Simulation summary

GGA-PBE predicts that a (101)-oriented surface of tetragonal Rh$_2$SrGe$_2$ (#139) (7.9 Å film) has an E$_{surf}$ of 1.20 J m⁻².

PW91 gives a (11-20)-oriented surface of rhombohedral AlBN$_2$ (#160) (7.1 Å film) (remark: doubtful: it includes the strain energy of another functional's geometry) an E$_{surf}$ of 1.50 J m⁻².

GGA-PBEsol gives a (010)-oriented surface of orthorhombic PtHfSi$_2$ (#31) (17.1 Å film) an E$_{surf}$ of 2.02 J m⁻².

PET-OMat-S (machine-learned potential) gives a (010)-oriented surface of monoclinic VHfO$_4$ (#7) (4.9 Å film) an E$_{surf}$ of 0.73 J m⁻².

PET-MAD-S 1.6 (machine-learned potential) predicts that the (0001) surface of β-Ge3N4 (P63/m) (6.2 Å film) has an E$_{surf}$ of 2.18 J m⁻².

GGA-PBE gives the (11-20) surface of WMo3N4 (P-6m2) (4.3 Å film) (remark: doubtful: it includes the strain energy of another functional's geometry) an E$_{surf}$ of 2.40 J m⁻².

PBEsol+D3(BJ) predicts that a (001)-oriented surface of tetragonal GaLiO$_2$ (#92) (9.6 Å film) (remark: doubtful: it includes the strain energy of another functional's geometry) has an E$_{surf}$ of 1.81 J m⁻².

PET-OMAD-S (machine-learned potential) gives a (101)-oriented surface of tetragonal Pb$_2$Pd (#140) (6.7 Å film) an E$_{surf}$ of 0.57 J m⁻².

MEAM (force field) predicts that a (110)-oriented surface of tetrataenite (NiFe) (8.7 Å film) has an E$_{surf}$ of 2.09 J m⁻².

GGA-PBEsol gives a (001)-oriented surface of FeB-type HfSi (7.8 Å film) (remark: doubtful: it includes the strain energy of another functional's geometry) an E$_{surf}$ of 2.61 J m⁻².

GGA-PBE predicts that a (11-20)-oriented surface of trigonal Al$_3$CuNi (#156) (6.1 Å film) (remark: doubtful: it includes the strain energy of another functional's geometry) has an E$_{surf}$ of 1.35 J m⁻².

LDA gives the (11-20) surface of CdHgTe2 (P3m1) (4.6 Å film) (remark: doubtful: it includes the strain energy of another functional's geometry) an E$_{surf}$ of 0.24 J m⁻².

GGA-PBEsol gives a (100)-oriented surface of monoclinic BiAs (#12) (10.8 Å film) an E$_{surf}$ of 0.29 J m⁻².

GGA-PBE gives the (10-10) surface of CuNiTe2 (P-3m1) (7.2 Å film) an E$_{surf}$ of 0.37 J m⁻².

GGA-PBE gives the (100) surface of ZrO2 (P42/nmc) (7.2 Å film) (remark: doubtful: it includes the strain energy of another functional's geometry) an E$_{surf}$ of 0.89 J m⁻². Measurements on ZrO2 (tetragonal, P42/nmc) find a mean surface energy of 0.9 J/m² (nanostructure, surface enthalpy, nanocrystalline samples, area from XRD crystallite size, oxide melt solution calorimetry).

PET-OMAD-S (machine-learned potential) predicts that a (100)-oriented surface of orthorhombic Pd$_2$GeSi (#31) (5.2 Å film) has an E$_{surf}$ of 1.36 J m⁻².

GGA-PBEsol predicts that a (11-20)-oriented surface of trigonal ZnMgSSe (#156) (6.0 Å film) has an E$_{surf}$ of 0.49 J m⁻².

MACE-MPA-0 (machine-learned potential) gives the (001) surface of AgReO4 (I41/a) (5.8 Å film) an E$_{surf}$ of 0.21 J m⁻².

PET-OMat-S (machine-learned potential) gives a (010)-oriented surface of monoclinic PdCoSi$_2$ (#11) (9.9 Å film) an E$_{surf}$ of 1.68 J m⁻².

GGA-PBEsol gives a (11-20)-oriented surface of 6R-CaSi$_2$ (#166) (5.8 Å film) an E$_{surf}$ of 0.90 J m⁻².

GGA-PBE gives a (11-20)-oriented surface of rhombohedral CaSrSTe (#160) (8.8 Å film) an E$_{surf}$ of 0.60 J m⁻².

GGA-PBEsol predicts that the (111) surface of Ru3Sb (Pm-3m) (6.8 Å film) has an E$_{surf}$ of 1.43 J m⁻².

GGA-PBEsol gives the (100) surface of Cs2SnBrCl5 (I4mm) (11.1 Å film) an E$_{surf}$ of 0.10 J m⁻².

GGA-PBEsol predicts that a (010)-oriented surface of monoclinic TiSc$_2$SiO$_7$ (#8) (13.0 Å film) has an E$_{surf}$ of 1.28 J m⁻².